Calculated properties

Within hybrid DFT (HSE06), BaAlSiH in P3m1, #156 is found to have a magnetization M of 0.00 μ_B/atom.